Q: What does MACE-MPA-0 (machine-learned potential) give for Ba2CoNbO6 in No. 123 (remark: without LO-TO splitting)?
A: The top optical phonon is 573 cm-1.

Task: estimate the GGA-PBEsol result for a free-standing 2D crystal of tungsten disulfide (WS2) (biaxial in-plane strain ε = +1%).
Answer: electron affinity 3.8 eV

Q: What does r²SCAN give for AuRuC2O6 in R-3?
A: The net moment is 0.1 μB/atom.

Task: estimate the GGA-PBEsol result for BiRuO3 in No. 161 (+3% biaxial strain parallel to (0001)).
Answer: strain normal to the (0001) plane -2.938 %

Task: estimate the rigid-ion Morse (force field) result for Sr2TiSnO6 in No. 225 (+1% biaxial strain parallel to (110)).
Answer: energy relative to the unstrained cell 2.528 meV/atom and mean in-plane stress, positive in tension 3.132 GPa

Q: What does GGA-PBEsol give for PtNi2 in No. 139 (uniaxial strain ε = +1.6% along [110])?
A: The net moment is 0.6 μB/atom.

Task: estimate the SevenNet-0 (machine-learned potential) result for niobium nitride (NbN) in No. 109 (remark: without LO-TO splitting).
Answer: top optical phonon 546 cm-1

Task: estimate the GGA-PBEsol result for La2NClI2 in P-4m2.
Answer: calculated band gap 1.1 eV

Task: estimate the GGA-PBEsol result for a free-standing 2D crystal of Bi2Te2S.
Answer: electron affinity 4.4 eV

Task: estimate the GGA-PBEsol result for a sheet of TiBr3 (+1.5% uniaxial strain along a shortest lattice vector).
Answer: density of states within about 0.2 eV of the Fermi level 0.572 states/eV per atom, spin polarisation near the Fermi level 99.89 %, largest spin moment on one atom 0.781 μB, energy relative to the unstrained cell 0.870 meV/atom and uniaxial stress, positive in tension 0.406 N/m

Q: What does LDA give for NbReSe3Te in No. 156?
A: The energy of formation is -0.4 eV/atom.

Task: estimate the PET-OMat-S (machine-learned potential) result for CsTlI3 in No. 225.
Answer: volume 50 Å³/atom

Q: What does r²SCAN give for K2NiF5 in C2/m?
A: The largest spin moment on one atom is 2.160 μB.

Q: What does rev-vdW-DF2 give for ZnSnS2 in No. 187?
A: The energy of formation is -0.5 eV/atom.

Q: What does r²SCAN give for Ba4InNbO8 in C2/m (+1% biaxial strain in the (100) plane) (remark: doubtful)?
A: The hole mass (harmonic mean over directions) is 1.795 m_e.

In experiments on unstrained K3NbO8 (K3CrO8 type, I-42m), a = 6.79, c = 7.88 Å.
Q: What does GGA-PBEsol give for K3NbO8 in No. 121 (-1% biaxial strain parallel to (110))?
A: The lattice constant a is 6.787 Å, the lattice constant c is 7.687 Å, the density is 3.172 g/cm³, the mean distance to the nearest neighbour is 1.827 Å, the shortest distance from O to its first shell of neighbours is 1.487 Å and the longest distance from O to its first shell of neighbours is 1.487 Å.